Simulation summary

Q: What does r²SCAN give for an In atom (with a share of the trapped electrons; neighbours O at 2.21, 2.24 and 2.26 Å; nearest metal Zn at 2.76 Å; 3.15 Å from the defect) at interstitial H (charge -1; as a hydroxyl; nearest metals In at 2.6 Å, Zn at 2.7 Å, In at 2.7 Å, Ga at 3.0 Å and Ga at 3.1 Å) in low-density amorphous structure of InGaZnO4 at 4.75 grams per cubic centimetre (remark: a learned potential made the glass; metals trap two of the electrons, and in HSE06 such forms are almost never as stable as charge +1)?
A: The Δns in the atomic sphere relative to the same atom without the defect is 0.23.

Task: estimate the r²SCAN result for an In atom (with a share of the trapped electrons; neighbours O at 2.16, 2.17, 2.26 and 2.28 Å; nearest metal In at 2.93 Å; 3.53 Å from the defect) at interstitial H (charge -1; as a hydroxyl; nearest metals In at 2.6 Å, In at 2.7 Å, In at 3.0 Å, In at 3.2 Å and In at 3.2 Å) in In2O3 (amorphous) (remark: a learned potential made the glass; it may ionize in a larger cell; metals trap two of the electrons, and in HSE06 such forms are almost never as stable as charge +1; includes a lasting rearrangement of the glass).
Answer: Δns in the atomic sphere relative to the same atom without the defect 0.10